Q: What does r²SCAN+rVV10 give for Pb3Ir2S3 [R-3, #148]?
A: The compression modulus is 104 GPa.

Task: estimate the G0W0 with spin-orbit coupling result for Ba2PbTiO6 [R-3m, #166].
Answer: calculated band gap 2.39 eV

Q: What does HSE06 hybrid DFT give for Li2CdSiSe4 [Pnma, #62]?
A: The calculated band gap is 2.86 eV.

Task: estimate the r2SCAN meta-GGA result for the (10-10) facet of ordered W0.5Mo0.5O3 [P3, #143] (remark: may be polar).
Answer: surface energy 1.58 J/m²

Q: What does HSE06, with r²SCAN's spin-orbit correction give for B2AsP [Pmc21, #26] (light: sun, lifetime: 1, gap: HSE06, bands: semilocal)?
A: The calculated absorber band gap in the cell is 1.48 eV.

Q: What does DFT (PBEsol) give for the (170) facet of VNiB3 [Cmcm, #63] (no spin)?
A: The surface energy is 2.41 J/m².

Q: What does r2SCAN meta-GGA give for Sc2CuAu [Fm-3m, #225]?
A: The volume is 18.2 A^3/atom.

Q: What does G₀W₀@r²SCAN (with r²SCAN's spin-orbit coupling added) give for CaMg2SbI3 [P-3m1, #164]?
A: The calculated smallest direct gap from G0W0 with spin-orbit coupling is 2.86 eV and the calculated G0W0+SOC direct–fundamental gap difference is 0.69 eV.